HSE06 hybrid DFT run on monoclinic Co2(TeO3)Cl2 in No. 11 finished: high-frequency dielectric constant ε∞ = 3.99, index of refraction = 2.00, birefringence = 0.182, below-gap reflectance = 0.111, electronic polarizability = 15.7 Å³ per formula unit
r2SCAN meta-GGA run on monoclinic AgScSi2O6 in No. 15, at 300 K finished: cutoff frequency for 50% of the phonon heat transport in 100 nm grains = 147 cm⁻¹, cutoff frequency for 90% of the phonon heat transport in 100 nm grains = 487 cm⁻¹